According to PBEsol, SrCdZnAs2 (P3m1, trigonal) has an incompressibility of 56 GPa.
At the PET-OMat-S (machine-learned potential) level, Ti4AlSi4Ge3 (C2, monoclinic) shows a mean atomic volume of 15.2 Å³/atom.
At the LDA level, B substituting for Si (next to 1 Si and 3 Sn) in SnSi2 (P-3m1, trigonal) (substitution level 1/16) shows a calculated largest energy gap near the Fermi level of 0.227 eV and a calculated electronic gap between occupied and empty levels of 0.000 eV.
According to PET-OMat-S (machine-learned potential), the (11-20) surface of Y2CoAgBi2 (R3m, rhombohedral) (4.6 Å thick) has a surface formation energy of 0.79 J m-2.
According to PET-OMat-S (machine-learned potential), a neutral N interstitial defect in ordered Hf0.5Zr0.5H2 (C2/m, monoclinic) (24-atom cell, chemical potentials of the pure elements) has a formation enthalpy of -0.67 eV.
At the PET-OMat-S (machine-learned potential) level, ordered BiTe0.5Se0.5 (R-3m, rhombohedral) shows an incompressibility of 47 GPa.
At the HSE06 level, rhombohedral LaOF (R-3m) shows a calculated largest energy gap near the Fermi level of 5.954 eV and a calculated electronic gap between occupied and empty levels of 5.954 eV.
At the PBE level, Sb substituting for As (next to 4 Ga) in ordered In0.25Ga0.5Al0.25As (R3m, rhombohedral) (substitution level 1/16) shows a calculated electronic gap between occupied and empty levels of 0.000 eV.